Relaxed structures from a DFT study of Se on O's site in ZnO (P63mc)

They can include metastable forms and reference structures, such as a clean host or a free molecule. Learned potentials proposed many of the starting structures, and made any amorphous part.

A periodic cell (O149SeZn150), relaxed in DD-r2SCAN (23.1% exact exchange):
300
Lattice="16.1289 0 0 -8.0644 13.968 0 0 0 15.5288" pbc="T T T"
Zn -0.041 1.88 0.035
Zn 6.49 1.879 0.035
Zn 9.688 1.869 0.003
Zn 12.89 1.869 0.003
Zn 1.577 4.682 0.035
Zn 4.872 4.682 0.035
Zn -0.013 7.457 0.003
Zn 3.225 7.457 0.001
Zn 6.462 7.457 0.003
Zn -1.614 10.23 0.003
Zn 1.613 10.244 0.003
Zn 4.836 10.244 0.003
Zn 8.062 10.23 0.003
Zn -6.458 12.995 0.035
Zn -3.222 12.994 0.035
Zn 0.005 13.034 0.001
Zn 3.225 13.036 0.003
Zn 6.444 13.033 0.001
O 3.225 1.863 1.935
O -0.017 1.868 1.997
O 6.466 1.868 1.997
O 9.682 1.866 1.97
O 12.896 1.866 1.97
O -1.624 4.662 1.956
O 1.599 4.667 1.997
O 4.85 4.667 1.997
O 8.073 4.662 1.956
O 11.289 4.658 1.964
O -3.229 7.449 1.964
O 9.677 7.449 1.964
O -0.007 7.453 1.97
O 3.225 7.457 1.969
O 6.456 7.453 1.97
O -4.84 10.233 1.956
O -1.614 10.237 1.97
O 1.611 10.243 1.972
O 4.838 10.243 1.972
O 8.063 10.237 1.97
O -6.456 13.021 1.997
O -3.224 13.021 1.997
O 0.005 13.034 1.969
O 3.224 13.038 1.972
O 6.444 13.034 1.969
Zn 1.616 0.934 2.561
Zn 4.833 0.934 2.561
Zn 8.078 0.924 2.589
Zn 11.289 0.931 2.592
Zn 14.5 0.924 2.589
Zn -0.019 3.735 2.587
Zn 3.225 3.72 2.561
Zn 6.468 3.735 2.587
Zn 9.678 3.729 2.586
Zn 12.899 3.729 2.586
Zn -1.619 6.519 2.586
Zn 1.61 6.535 2.589
Zn 4.838 6.535 2.589
Zn 8.067 6.519 2.586
Zn 11.289 6.519 2.582
Zn -3.229 9.308 2.586
Zn -0.001 9.313 2.592
Zn 3.224 9.317 2.591
Zn 6.449 9.313 2.592
Zn 9.677 9.308 2.586
Zn -4.84 12.086 2.587
Zn -1.6 12.097 2.589
Zn 1.615 12.104 2.591
Zn 4.834 12.104 2.591
Zn 8.049 12.097 2.589
O 1.609 0.93 4.543
O 4.84 0.93 4.543
O -0.016 3.733 4.549
O 3.224 3.728 4.543
O 6.464 3.733 4.549
O -4.84 12.089 4.549
O 8.077 0.924 4.554
O 11.289 0.93 4.559
O 14.501 0.924 4.554
O 9.677 3.726 4.555
O 12.9 3.727 4.555
O -1.616 6.519 4.555
O 1.611 6.535 4.554
O 4.838 6.535 4.554
O 8.065 6.519 4.555
O 11.289 6.519 4.553
O -3.228 9.31 4.555
O -0.001 9.313 4.559
O 3.224 9.316 4.559
O 6.449 9.313 4.559
O 9.676 9.31 4.555
O -1.601 12.097 4.554
O 1.615 12.104 4.559
O 4.834 12.104 4.559
O 8.05 12.098 4.554
Zn -0.014 1.867 5.135
Zn 3.225 1.863 5.146
Zn 6.463 1.867 5.135
Zn 1.602 4.665 5.135
Zn 4.847 4.665 5.135
Zn -6.456 13.024 5.135
Zn -3.224 13.024 5.135
Zn 9.68 1.866 5.176
Zn 12.898 1.866 5.176
Zn -1.621 4.66 5.182
Zn 8.07 4.66 5.182
Zn 11.289 4.658 5.174
Zn -3.229 7.449 5.174
Zn 9.677 7.449 5.174
Zn -0.006 7.451 5.176
Zn 3.224 7.455 5.178
Zn 6.455 7.451 5.176
Zn -4.84 10.235 5.182
Zn -1.615 10.239 5.176
Zn 1.611 10.243 5.177
Zn 4.837 10.243 5.177
Zn 8.064 10.239 5.176
Zn 0.004 13.034 5.178
Zn 3.225 13.037 5.177
Zn 6.445 13.034 5.178
O -0.029 1.876 7.102
O 3.225 1.862 7.132
O 6.478 1.876 7.102
O 9.681 1.866 7.144
O 12.897 1.866 7.144
O -1.618 4.658 7.149
O 1.586 4.673 7.102
O 4.863 4.673 7.102
O 8.067 4.658 7.149
O 11.289 4.657 7.143
O -3.228 7.449 7.143
O 9.677 7.449 7.143
O -0.006 7.452 7.144
O 3.224 7.45 7.146
O 6.455 7.452 7.144
O -4.84 10.239 7.149
O -1.615 10.238 7.144
O 1.613 10.244 7.145
O 4.836 10.244 7.146
O 8.064 10.238 7.144
O -6.455 13.006 7.102
O -3.225 13.006 7.102
O -0.001 13.037 7.146
O 3.225 13.035 7.146
O 6.45 13.037 7.146
Zn 1.57 0.907 7.646
Zn 4.879 0.907 7.646
Zn 3.224 3.773 7.646
Zn 8.068 0.933 7.758
Zn 11.289 0.93 7.758
Zn 14.51 0.933 7.758
Zn 0 3.724 7.757
Zn 6.449 3.724 7.757
Zn 9.678 3.727 7.763
Zn 12.9 3.727 7.763
Zn -1.617 6.519 7.763
Zn 1.608 6.521 7.758
Zn 4.841 6.521 7.758
Zn 8.065 6.519 7.763
Zn 11.289 6.518 7.76
Zn -3.228 9.31 7.763
Zn 0 9.313 7.758
Zn 3.225 9.312 7.763
Zn 6.449 9.313 7.759
Zn 9.676 9.31 7.763
Zn -4.84 12.107 7.757
Zn -1.614 12.101 7.758
Zn 1.612 12.106 7.763
Zn 4.838 12.106 7.763
Zn 8.063 12.101 7.758
O 1.555 0.899 9.604
O 4.894 0.898 9.604
O 3.224 3.791 9.604
O 8.069 0.929 9.726
O 11.289 0.929 9.726
O 14.508 0.929 9.726
O 0.012 3.717 9.732
O 6.437 3.717 9.732
O 9.673 3.729 9.732
O 12.904 3.729 9.732
O -1.616 6.515 9.732
O 1.61 6.525 9.726
O 4.839 6.525 9.726
O 8.065 6.514 9.732
O 11.289 6.518 9.729
O -3.232 9.313 9.732
O 0 9.313 9.726
O 3.224 9.314 9.733
O 6.448 9.313 9.726
O 9.68 9.312 9.732
O -4.84 12.121 9.732
O -1.609 12.101 9.726
O 1.613 12.105 9.733
O 4.836 12.105 9.733
O 8.058 12.101 9.726
Zn 3.224 1.862 9.933
Zn 0.008 1.849 10.345
Zn 6.441 1.849 10.345
Zn 9.678 1.864 10.339
Zn 12.9 1.865 10.339
Zn 8.052 4.65 10.348
Zn -1.604 4.65 10.348
Zn 1.628 4.655 10.345
Zn 4.821 4.655 10.345
Zn 11.289 4.657 10.347
Zn -3.229 7.449 10.347
Zn 3.224 7.449 10.345
Zn 9.677 7.449 10.347
Zn -0.004 7.45 10.339
Zn 6.453 7.451 10.339
Zn -1.615 10.241 10.339
Zn 1.61 10.243 10.345
Zn 4.838 10.243 10.345
Zn 8.064 10.241 10.339
Zn -4.84 10.256 10.348
Zn -0.002 13.037 10.345
Zn 3.225 13.038 10.345
Zn 6.451 13.037 10.345
Zn -6.461 13.052 10.345
Zn -3.22 13.051 10.345
O -0.108 1.853 12.318
Se 3.225 1.863 12.278
O 6.557 1.853 12.318
O 9.709 1.874 12.308
O 12.869 1.874 12.308
O -1.612 4.655 12.32
O 8.061 4.655 12.32
O 11.289 4.662 12.317
O 1.567 4.754 12.318
O 4.882 4.754 12.318
O -3.232 7.447 12.317
O 9.681 7.447 12.317
O -0.028 7.472 12.309
O 3.225 7.47 12.322
O 6.477 7.473 12.308
O -4.84 10.246 12.32
O -1.608 10.209 12.308
O 1.612 10.244 12.318
O 4.837 10.243 12.318
O 8.057 10.209 12.308
O -6.515 12.949 12.318
O -3.165 12.949 12.318
O 0.016 13.027 12.322
O 3.225 13.037 12.318
O 6.433 13.027 12.322
Zn 8.146 0.917 12.945
Zn 11.289 0.926 12.941
Zn 14.432 0.917 12.945
Zn 0.011 3.718 12.929
Zn 6.438 3.718 12.929
Zn 9.677 3.731 12.929
Zn 12.901 3.731 12.929
Zn -1.62 6.516 12.929
Zn 8.069 6.516 12.929
Zn 11.289 6.519 12.935
Zn 1.583 6.597 12.945
Zn 4.866 6.597 12.945
Zn -3.232 9.308 12.929
Zn 0.004 9.315 12.941
Zn 3.224 9.327 12.939
Zn 6.445 9.315 12.941
Zn 9.681 9.308 12.929
Zn -1.56 12.041 12.945
Zn 8.01 12.041 12.945
Zn -4.84 12.12 12.929
Zn 1.625 12.098 12.939
Zn 4.824 12.098 12.939
Zn 1.33 0.769 13.061
Zn 5.12 0.768 13.062
Zn 3.224 4.051 13.062
O 8.081 0.928 14.916
O 11.289 0.926 14.91
O 14.497 0.928 14.916
O -0.003 3.726 14.908
O 6.452 3.726 14.908
O 9.679 3.724 14.903
O 12.898 3.724 14.903
O -1.615 6.522 14.902
O 1.606 6.536 14.916
O 4.843 6.536 14.916
O 8.064 6.522 14.902
O 11.289 6.519 14.907
O -3.225 9.31 14.902
O 0.003 9.315 14.91
O 3.224 9.318 14.91
O 6.446 9.315 14.91
O 9.673 9.31 14.903
O -4.84 12.104 14.908
O -1.602 12.093 14.916
O 1.616 12.103 14.91
O 4.833 12.103 14.91
O 8.051 12.093 14.916
O 1.556 0.899 15.001
O 4.894 0.899 15.001
O 3.225 3.79 15.001
Zn 3.225 1.863 15.462
Zn -1.622 4.661 15.513
Zn 8.071 4.661 15.513
Zn 11.289 4.658 15.522
Zn -3.229 7.449 15.522
Zn 9.677 7.449 15.522
Zn -4.84 10.235 15.513

A periodic cell (O149SeZn150, charge +2), relaxed in r2SCAN:
300
Lattice="16.1778 0 0 -8.0889 14.0103 0 0 0 15.6339" pbc="T T T"
Zn 9.674 1.876 0.003
Zn 3.447 2.079 0.03
Zn 4.901 4.747 0.006
Zn 11.288 4.691 0.014
Zn -3.259 7.496 0.003
Zn -0.01 7.495 0
Zn 6.473 7.471 0.001
Zn 8.045 10.194 0.006
Zn -6.548 12.787 0.03
Zn 3.211 13.073 0
Zn 12.799 1.902 0.08
Zn 1.608 4.711 0.064
Zn -1.719 4.777 0.08
Zn 6.43 13.063 0.064
Zn -0.393 2.095 0.302
O 3.199 1.878 1.949
O -6.498 13.102 1.949
O 6.446 1.872 1.966
O 9.685 1.875 1.977
O 12.909 1.881 2.046
O -1.646 4.692 2.046
O 1.599 4.676 2.033
O 4.84 4.672 1.979
O 8.081 4.674 1.967
O 11.307 4.68 1.988
O -3.253 7.487 1.977
O -0.015 7.481 1.977
O 3.228 7.477 1.969
O 6.467 7.474 1.975
O 9.699 7.477 1.967
O -4.87 10.293 1.966
O -1.631 10.283 1.962
O 1.608 10.28 1.97
O 4.845 10.277 1.969
O 8.081 10.284 1.979
O -3.261 13.091 1.963
O -0.015 13.083 1.962
O 3.22 13.084 1.977
O 6.457 13.089 2.033
O -0.078 1.913 2.18
Zn 4.839 0.939 2.604
Zn 8.071 0.934 2.598
Zn 11.278 0.927 2.634
Zn 1.582 0.954 2.636
Zn 6.47 3.744 2.596
Zn 9.692 3.741 2.613
Zn 3.23 3.759 2.635
Zn 8.085 6.54 2.602
Zn 11.312 6.548 2.613
Zn -1.635 6.581 2.634
Zn 1.609 6.572 2.613
Zn 4.845 6.552 2.603
Zn 3.223 9.347 2.598
Zn 6.455 9.34 2.603
Zn 9.699 9.337 2.596
Zn -3.245 9.355 2.598
Zn -0.012 9.354 2.6
Zn -1.629 12.149 2.582
Zn 1.6 12.145 2.6
Zn 4.819 12.133 2.613
Zn 8.066 12.136 2.635
Zn -4.865 12.152 2.604
Zn 14.479 0.916 2.733
Zn -0.025 3.815 2.733
Zn 12.907 3.756 2.656
O 1.61 0.938 4.625
O 4.842 0.943 4.576
O 8.086 0.932 4.571
O 11.313 0.93 4.605
O 3.237 3.733 4.604
O 6.475 3.74 4.568
O 9.704 3.735 4.587
O 12.93 3.743 4.624
O -1.62 6.55 4.605
O 4.848 6.545 4.575
O 8.088 6.538 4.576
O 11.324 6.54 4.587
O 1.614 6.554 4.586
O -3.235 9.343 4.571
O -0.003 9.343 4.576
O 3.229 9.344 4.574
O 6.462 9.341 4.575
O 9.705 9.335 4.568
O -4.867 12.147 4.576
O -1.618 12.142 4.558
O 1.613 12.143 4.576
O 4.837 12.137 4.586
O 8.092 12.142 4.604
O 14.552 0.937 4.7
O -0.007 3.742 4.7
Zn 3.241 1.873 5.23
Zn 6.479 1.876 5.186
Zn 9.693 1.871 5.218
Zn 12.903 1.882 5.247
Zn -1.65 4.697 5.247
Zn 1.633 4.703 5.218
Zn 4.871 4.683 5.195
Zn 8.089 4.674 5.208
Zn 11.305 4.681 5.231
Zn -3.245 7.482 5.218
Zn -0.002 7.486 5.224
Zn 3.237 7.484 5.209
Zn 6.472 7.472 5.2
Zn 9.703 7.469 5.208
Zn -4.856 10.263 5.186
Zn -1.618 10.278 5.199
Zn 1.613 10.277 5.203
Zn 4.844 10.267 5.209
Zn 8.087 10.252 5.195
Zn 6.45 13.046 5.218
Zn -6.472 13.069 5.23
Zn -3.228 13.072 5.173
Zn -0.003 13.075 5.199
Zn 3.222 13.071 5.224
Zn -0.001 1.869 5.29
O -3.212 13.062 7.147
O 3.263 1.869 7.229
O 6.503 1.877 7.161
O 9.718 1.869 7.193
O 12.931 1.876 7.223
O -1.63 4.675 7.223
O 1.634 4.694 7.193
O 4.882 4.679 7.169
O 8.102 4.669 7.183
O 11.33 4.667 7.206
O -3.231 7.461 7.194
O 0.001 7.469 7.2
O 3.242 7.474 7.185
O 6.481 7.466 7.174
O 9.714 7.461 7.183
O -4.845 10.241 7.161
O 8.095 10.244 7.169
O -1.613 10.268 7.176
O 1.62 10.273 7.181
O 4.855 10.267 7.185
O 6.458 13.05 7.193
O -6.458 13.051 7.229
O 0.007 13.075 7.176
O 3.239 13.076 7.2
O 0.031 1.85 7.342
Zn 1.694 0.89 7.798
Zn 4.921 0.909 7.757
Zn 8.107 0.927 7.806
Zn 11.314 0.926 7.838
Zn 14.503 0.889 7.777
Zn 6.49 3.738 7.806
Zn 9.71 3.735 7.821
Zn 0.01 3.807 7.777
Zn 3.261 3.78 7.771
Zn 4.863 6.547 7.804
Zn 8.095 6.535 7.808
Zn 11.327 6.535 7.821
Zn -1.616 6.551 7.838
Zn 1.628 6.565 7.831
Zn -3.221 9.328 7.806
Zn 0.005 9.343 7.812
Zn 3.234 9.341 7.812
Zn 6.468 9.326 7.804
Zn 9.714 9.322 7.806
Zn -4.798 12.096 7.757
Zn -1.596 12.13 7.804
Zn 1.618 12.136 7.812
Zn 4.835 12.12 7.831
Zn 8.064 12.098 7.771
Zn 12.933 3.741 7.853
O 4.946 0.895 9.735
O 3.255 3.805 9.748
O -4.773 12.081 9.735
O 8.038 12.091 9.748
O 8.131 0.923 9.783
O 11.36 0.929 9.818
O 14.568 0.904 9.803
O 0.03 3.743 9.803
O 6.484 3.73 9.785
O 9.726 3.731 9.8
O 12.97 3.72 9.833
O -1.596 6.51 9.818
O 1.625 6.537 9.807
O 8.099 6.532 9.786
O 11.338 6.524 9.8
O 4.861 6.552 9.779
O -3.205 9.309 9.783
O 0.012 9.33 9.789
O 3.238 9.338 9.789
O 6.463 9.326 9.779
O 9.719 9.332 9.785
O -1.59 12.126 9.781
O 1.633 12.136 9.789
O 4.858 12.136 9.807
Zn 0.016 1.858 9.912
O 1.689 0.893 9.953
Zn 3.44 1.966 10.243
Zn -6.454 12.85 10.243
Zn 6.537 1.867 10.413
Zn 9.735 1.866 10.421
Zn 1.642 4.689 10.444
Zn 4.896 4.703 10.413
Zn 8.107 4.668 10.414
Zn 11.338 4.662 10.433
Zn -3.22 7.448 10.421
Zn 0.01 7.475 10.43
Zn 3.247 7.478 10.418
Zn 6.484 7.464 10.41
Zn 9.718 7.457 10.414
Zn -4.82 10.217 10.413
Zn 8.082 10.22 10.413
Zn -1.601 10.262 10.414
Zn 1.624 10.271 10.416
Zn 4.854 10.261 10.418
Zn 6.466 13.046 10.444
Zn -3.197 13.054 10.406
Zn 0.019 13.067 10.414
Zn 3.238 13.066 10.43
Zn 12.958 1.861 10.46
Zn -1.604 4.66 10.46
Zn 1.873 0.787 12.131
O 3.385 1.936 12.238
O -6.456 12.913 12.238
O 13.038 1.85 12.442
O 6.518 1.872 12.388
O 9.75 1.866 12.398
O -1.555 4.596 12.442
O 1.614 4.634 12.422
O 11.36 4.65 12.412
O 4.878 4.682 12.386
O 8.11 4.666 12.392
O -3.213 7.435 12.398
O 0.008 7.454 12.407
O 3.236 7.465 12.396
O 6.483 7.465 12.385
O 9.72 7.456 12.392
O -4.834 10.231 12.388
O 8.09 10.246 12.386
O -1.612 10.27 12.391
O 1.621 10.272 12.392
O 4.859 10.277 12.396
O -3.242 13.08 12.387
O 0.007 13.073 12.391
O 3.255 13.078 12.407
O 6.5 13.097 12.422
Zn 4.914 0.935 13.004
Zn 8.132 0.928 13.014
Zn 11.357 0.932 13.03
Zn 6.492 3.741 13.016
Zn 9.722 3.734 13.024
Zn 3.271 3.752 13.013
Zn -1.6 6.51 13.03
Zn 1.63 6.537 13.037
Zn 8.096 6.533 13.017
Zn 11.334 6.525 13.024
Zn 4.864 6.55 13.018
Zn -3.209 9.306 13.014
Zn 0.008 9.334 13.02
Zn 3.236 9.34 13.019
Zn 6.466 9.324 13.018
Zn 9.712 9.319 13.016
Zn -4.824 12.089 13.004
Zn -1.608 12.136 13.014
Zn 1.627 12.138 13.02
Zn 4.86 12.132 13.037
Zn 8.093 12.103 13.013
O 0.344 1.669 13.132
Zn 12.958 3.726 13.071
Zn 14.546 0.872 13.187
Zn 0.046 3.779 13.187
Se 1.367 1.078 14.674
O 8.081 0.928 14.99
O 11.276 0.93 15.002
O 4.86 0.957 14.986
O 6.464 3.744 14.997
O 9.697 3.738 15.001
O 12.919 3.749 15.046
O 3.255 3.867 14.991
O 1.603 6.55 15.011
O 8.084 6.541 14.995
O 11.318 6.546 15.001
O -1.639 6.582 15.002
O 4.85 6.58 14.991
O -3.235 9.349 14.99
O 3.219 9.35 14.994
O 6.433 9.322 14.991
O 9.697 9.342 14.997
O -0.01 9.353 14.995
O -4.87 12.125 14.986
O 1.602 12.144 14.995
O 4.836 12.148 15.011
O 7.986 12.059 14.991
O -1.647 12.159 14.991
O 14.423 0.949 15.134
O -0.082 3.847 15.134
Zn 6.505 1.881 15.628
Zn 8.088 4.679 15.626
Zn 3.225 7.49 15.626
Zn 9.699 7.468 15.626
Zn -4.847 10.238 15.628
Zn -1.621 10.288 15.62
Zn 1.607 10.28 15.627
Zn 4.832 10.274 15.627
Zn -3.255 13.088 15.623
Zn -0.013 13.072 15.62

A periodic cell (O149SeZn150), relaxed in r2SCAN:
300
Lattice="16.1778 0 0 -8.0889 14.0103 0 0 0 15.6339" pbc="T T T"
Zn -0.041 1.886 0.037
Zn 6.51 1.886 0.037
Zn 9.718 1.875 0.007
Zn 12.929 1.875 0.007
Zn 1.581 4.696 0.037
Zn 4.887 4.696 0.037
Zn -0.013 7.48 0.007
Zn 3.234 7.48 0.005
Zn 6.482 7.479 0.007
Zn -1.619 10.261 0.006
Zn 1.618 10.275 0.007
Zn 4.851 10.275 0.007
Zn 8.087 10.261 0.007
Zn -6.477 13.033 0.037
Zn -3.232 13.033 0.037
Zn 0.005 13.073 0.005
Zn 3.234 13.075 0.007
Zn 6.463 13.073 0.005
O 3.234 1.868 1.941
O -0.017 1.874 2.006
O 6.485 1.873 2.006
O 9.711 1.872 1.981
O 12.935 1.872 1.981
O -1.629 4.676 1.966
O 1.604 4.681 2.006
O 4.864 4.681 2.006
O 8.097 4.676 1.966
O 11.323 4.672 1.974
O -3.238 7.472 1.974
O -0.007 7.476 1.981
O 3.234 7.479 1.98
O 6.476 7.476 1.981
O 9.706 7.472 1.974
O -4.855 10.264 1.966
O -1.62 10.268 1.981
O 1.616 10.274 1.983
O 4.852 10.274 1.983
O 8.088 10.268 1.981
O -6.476 13.061 2.006
O -3.234 13.061 2.006
O 0.005 13.073 1.98
O 3.234 13.077 1.983
O 6.464 13.073 1.979
Zn 1.622 0.937 2.58
Zn 4.847 0.937 2.58
Zn 8.102 0.927 2.61
Zn 11.323 0.934 2.613
Zn 14.544 0.927 2.61
Zn -0.019 3.747 2.607
Zn 3.234 3.731 2.58
Zn 6.487 3.746 2.608
Zn 9.708 3.74 2.607
Zn 12.939 3.74 2.606
Zn -1.624 6.539 2.607
Zn 8.092 6.539 2.607
Zn 11.323 6.539 2.603
Zn 1.615 6.555 2.61
Zn 4.853 6.555 2.61
Zn -3.239 9.337 2.606
Zn -0.001 9.341 2.612
Zn 3.234 9.345 2.612
Zn 6.469 9.341 2.612
Zn 9.707 9.337 2.607
Zn -4.855 12.123 2.608
Zn -1.606 12.133 2.61
Zn 1.62 12.14 2.612
Zn 4.848 12.141 2.612
Zn 8.074 12.134 2.61
O 1.614 0.933 4.568
O 4.855 0.933 4.568
O 8.101 0.927 4.582
O 11.323 0.933 4.587
O 14.545 0.927 4.582
O -0.015 3.744 4.577
O 3.234 3.739 4.568
O 6.484 3.744 4.577
O 9.707 3.738 4.583
O 12.939 3.738 4.583
O -1.621 6.539 4.583
O 8.089 6.539 4.583
O 11.323 6.538 4.581
O 1.616 6.554 4.582
O 4.852 6.554 4.582
O -3.238 9.338 4.583
O -0.001 9.341 4.587
O 3.234 9.344 4.587
O 6.469 9.341 4.587
O 9.706 9.338 4.583
O -4.855 12.126 4.577
O -1.606 12.134 4.582
O 1.62 12.141 4.587
O 4.849 12.141 4.587
O 8.074 12.134 4.582
Zn -0.013 1.872 5.173
Zn 3.234 1.868 5.181
Zn 6.482 1.872 5.173
Zn 9.709 1.872 5.214
Zn 12.938 1.872 5.214
Zn -1.626 4.674 5.22
Zn 1.607 4.679 5.173
Zn 4.861 4.679 5.173
Zn 8.094 4.674 5.22
Zn 11.323 4.672 5.212
Zn -3.238 7.472 5.212
Zn -0.006 7.473 5.214
Zn 3.234 7.478 5.216
Zn 6.474 7.474 5.215
Zn 9.707 7.472 5.212
Zn -4.855 10.267 5.22
Zn -1.621 10.27 5.214
Zn 1.616 10.274 5.215
Zn 4.852 10.274 5.215
Zn 8.089 10.27 5.214
Zn -6.475 13.064 5.173
Zn -3.234 13.064 5.173
Zn 0.003 13.074 5.217
Zn 3.234 13.077 5.215
Zn 6.465 13.074 5.217
O -0.029 1.883 7.148
O 6.498 1.882 7.147
O 1.59 4.687 7.147
O 4.878 4.687 7.148
O -6.474 13.045 7.148
O -3.235 13.045 7.147
O 3.234 1.868 7.173
O 9.71 1.871 7.189
O 12.937 1.871 7.189
O -1.623 4.672 7.194
O 8.091 4.672 7.194
O 11.323 4.671 7.188
O -3.238 7.472 7.188
O -0.006 7.474 7.189
O 3.234 7.472 7.191
O 6.475 7.474 7.189
O 9.706 7.472 7.188
O -4.855 10.271 7.194
O -1.62 10.269 7.189
O 1.618 10.275 7.191
O 4.851 10.275 7.191
O 8.088 10.269 7.189
O -0.001 13.076 7.191
O 3.234 13.075 7.191
O 6.47 13.076 7.191
Zn 1.576 0.911 7.701
Zn 4.892 0.911 7.701
Zn 3.234 3.783 7.701
Zn 8.092 0.936 7.814
Zn 11.323 0.933 7.814
Zn 14.555 0.936 7.814
Zn 0 3.736 7.814
Zn 6.469 3.735 7.814
Zn 9.707 3.738 7.819
Zn 12.939 3.738 7.819
Zn -1.621 6.539 7.819
Zn 1.613 6.541 7.814
Zn 4.856 6.541 7.814
Zn 8.09 6.539 7.819
Zn 11.323 6.538 7.816
Zn -3.238 9.338 7.819
Zn 0 9.341 7.814
Zn 3.234 9.34 7.819
Zn 6.469 9.341 7.814
Zn 9.706 9.338 7.819
Zn -4.855 12.144 7.814
Zn -1.619 12.138 7.814
Zn 1.616 12.142 7.819
Zn 4.852 12.142 7.819
Zn 8.087 12.138 7.814
O 1.559 0.901 9.668
O 4.909 0.901 9.667
O 3.234 3.802 9.667
O 8.093 0.932 9.789
O 11.323 0.932 9.789
O 14.553 0.932 9.789
O 0.012 3.728 9.795
O 6.456 3.728 9.795
O 9.702 3.74 9.795
O 12.943 3.74 9.795
O -1.621 6.534 9.795
O 1.615 6.544 9.789
O 4.853 6.544 9.789
O 8.089 6.534 9.795
O 11.323 6.538 9.792
O -3.242 9.341 9.795
O 0 9.341 9.789
O 3.234 9.342 9.795
O 6.468 9.341 9.789
O 9.71 9.341 9.795
O -1.614 12.138 9.789
O 1.618 12.142 9.795
O 4.851 12.142 9.796
O 8.083 12.138 9.789
O -4.855 12.158 9.795
Zn 3.234 1.868 10.014
Zn 0.008 1.854 10.418
Zn 6.46 1.854 10.418
Zn 9.707 1.87 10.412
Zn 12.939 1.87 10.412
Zn -1.609 4.664 10.421
Zn 1.633 4.669 10.418
Zn 4.835 4.669 10.418
Zn 8.076 4.664 10.421
Zn 11.323 4.671 10.42
Zn -3.238 7.472 10.42
Zn -0.004 7.473 10.412
Zn 3.234 7.472 10.418
Zn 6.472 7.473 10.412
Zn 9.706 7.472 10.42
Zn -4.855 10.287 10.421
Zn -1.62 10.272 10.412
Zn 1.615 10.274 10.418
Zn 4.853 10.274 10.418
Zn 8.088 10.272 10.412
Zn -6.48 13.092 10.418
Zn -3.229 13.092 10.418
Zn -0.002 13.076 10.418
Zn 3.234 13.078 10.418
Zn 6.47 13.077 10.418
O -0.11 1.859 12.397
Se 3.235 1.868 12.363
O 6.578 1.859 12.397
O 9.739 1.881 12.388
O 12.907 1.881 12.388
O -1.617 4.669 12.4
O 8.085 4.669 12.4
O 11.323 4.676 12.397
O 1.57 4.769 12.397
O 4.899 4.769 12.397
O -3.242 7.47 12.397
O -0.029 7.495 12.388
O 3.234 7.493 12.401
O 6.497 7.495 12.388
O 9.71 7.47 12.397
O -1.613 10.239 12.388
O 8.081 10.239 12.388
O -4.855 10.277 12.4
O 1.617 10.275 12.398
O 4.852 10.275 12.398
O -6.534 12.987 12.397
O -3.175 12.987 12.397
O 0.017 13.066 12.401
O 3.234 13.076 12.397
O 6.452 13.066 12.401
Zn 8.172 0.919 13.037
Zn 11.323 0.928 13.032
Zn 14.475 0.919 13.037
Zn 0.011 3.729 13.018
Zn 6.457 3.729 13.018
Zn 9.706 3.743 13.02
Zn 12.94 3.743 13.019
Zn -1.625 6.535 13.019
Zn 8.094 6.535 13.019
Zn 11.323 6.538 13.026
Zn 1.588 6.619 13.037
Zn 4.881 6.619 13.037
Zn -3.243 9.336 13.019
Zn 0.004 9.343 13.032
Zn 6.464 9.343 13.032
Zn 9.711 9.336 13.019
Zn 3.234 9.356 13.031
Zn -1.564 12.077 13.037
Zn 1.63 12.134 13.031
Zn 4.838 12.134 13.031
Zn 8.032 12.078 13.037
Zn -4.855 12.157 13.018
Zn 1.334 0.771 13.151
Zn 5.135 0.77 13.151
Zn 3.234 4.063 13.151
O 8.106 0.93 15.014
O 11.323 0.929 15.009
O 14.541 0.93 15.014
O -0.003 3.737 15.004
O 6.471 3.737 15.004
O 9.709 3.736 15
O 12.938 3.736 15
O -1.62 6.542 15
O 8.089 6.542 15
O 11.323 6.538 15.005
O 1.611 6.556 15.014
O 4.857 6.556 15.014
O -3.235 9.338 15
O 0.003 9.343 15.009
O 3.234 9.346 15.008
O 6.465 9.343 15.009
O 9.703 9.338 15
O -4.855 12.141 15.004
O -1.607 12.129 15.014
O 1.621 12.14 15.008
O 4.848 12.14 15.008
O 8.075 12.129 15.014
O 1.561 0.902 15.099
O 4.908 0.902 15.099
O 3.234 3.801 15.099
Zn 3.235 1.868 15.568
Zn -1.626 4.675 15.621
Zn 8.095 4.675 15.621
Zn 11.323 4.672 15.631
Zn -3.239 7.472 15.631
Zn 9.707 7.471 15.631
Zn -4.855 10.266 15.621
